First-principles data

1. unsaturated bond on a Si atom bonded to three other Si atoms, close to the interface of HfSiO<sub>4</sub> on Si(001), 0.6 Å into the Si from interface 1, the upper (001) face of Si against HfSiO4, total charge +1, reaction: Si-H + H in a bond of the channel → bare Si + H2: hybrid DFT (HSE06) (remark: one path at one site in one model; the H2 is bound to the site; the reactants have a lower arrangement; this method missed its lab check) energy of the initial state relative to the neutral dangling bond alone, H2 in the gas and a hole at the valence edge of Si -0.44 eV
2. B<sub>2</sub>H<sub>6</sub> on a fluorinated bixbyite In<sub>2</sub>O<sub>3</sub>(111) slab with 3.4 F in bridging sites per nm², molecular adsorption, coverage 0.56 nm⁻²: r²SCAN+rVV10 (remark: not checked against measurements; at best metastable, as a reacted form is lower in r2SCAN+rVV10) adsorption energy (negative if bound) -0.57 eV